| formula | theory | remark | n-type Schottky barrier height [eV] | p-type Schottky barrier height [eV] |
|---|---|---|---|---|
| Si (110) with a CoSi$_2$ overlayer, with Au segregation | r2SCAN with HSE06 band edges | this method failed its lab check | 0.56 | 0.56 |
| Si (001) with a CaSi overlayer, with In segregation | r2SCAN with HSE06 band edges | this method failed its lab check | 0.56 | 0.56 |
| hexagonal C (0001)/cubic SrN$_2$O$_6$ (111) stack | r2SCAN+rVV10 with HSE06 band edges | this method failed a lab check: a barrier's change between two metals on one substrate | 0.70 | 5.09 |
| hexagonal Ti$_5$Si$_3$ (10-10)/rhombohedral AlF$_3$ (01-12) stack | r2SCAN+rVV10 with HSE06 band edges | this method failed a lab check: a barrier's change between two metals on one substrate | 3.25 | 7.49 |